DFT results

Task: estimate the scalar-relativistic MP2 result for an isolated pair of neutral C and Ni atoms (lowest electronic state found, spin-unrestricted) (remark: unlike r2SCAN's).
Answer: 2M_S at R = 0.5 Å 4, 2M_S at R = 1 Å 0.00 and 2M_S at R = 1.1 Å 0.00

Q: What does scalar-relativistic r²SCAN give for a single gas-phase pair of neutral H and Mg atoms (lowest electronic state found, spin-unrestricted)?
A: The 2M_S at R = 0.6 Å is 1, the 2M_S at R = 0.7 Å is 1, the 2M_S at R = 0.8 Å is 1, the 2M_S at R = 0.9 Å is 1, the 2M_S at R = 1 Å is 1 and the 2M_S at R = 1.1 Å is 1.